Simulation summary

- Si–O bond cleavage by aqueous OH⁻ in the low-k organosilicate cluster model Si(CH<sub>3</sub>)<sub>2</sub>(OH)-OSiH<sub>3</sub>, explicit solvation by 3 further H2O, 1 mol dm⁻³ etchant, by an associative mechanism: PBE0-D3(BJ)/SMD//B3LYP-D4 (remark: this method missed its lab check) activation free energy at 25 °C (largest rise from the reactants or any earlier minimum) 69.5 kJ/mol, log10(k<sub>Eyring</sub>/s⁻¹) per bond at 25 °C with 1 mol/L etchant 0.6
- aqueous cleavage of the Si-Cl bond of Si(OSiH3)3-Cl (a cluster model of SiO2 with leftover Cl) by water (helped by HF), 3 additional explicit water molecules, 1 M etchant, direct pathway without an adduct, not the lowest path found: LC-ωPBE-D3(BJ)/SMD//B3LYP-D4 (remark: this method missed its lab check) activation free energy at 25 °C (largest rise from the reactants or any earlier minimum) 63.2 kJ/mol
- aqueous cleavage of the Ge-S bond of Ge(OH)3-SGeH3 (a cluster model of sulfur-passivated germanium) by H2O2 (keeping its O-O bond), 3 extra explicit H2O, [etchant] = 1 M, associative alternative to the lowest pathway found: ωB97M-V/C-PCM//B3LYP-D4 (remark: this method missed its lab check) activation free energy at 25 °C (largest rise from the reactants or any earlier minimum) 110.0 kJ/mol
- the aqueous cleavage of the Si-N bond of Si(OH)3-NH2 (a cluster model of silicon nitride) by F⁻, 4 further explicit waters, etchant at 1 mol/L, an alternative to the lowest path found, associative path: LC-ωPBE-D3(BJ)/SMD//B3LYP-D4 (remark: this method missed its lab check; ωB97M-V's Si-N barriers are far below those from measured etch rates) activation free energy at 25 °C (largest rise from the reactants or any earlier minimum) 50.4 kJ/mol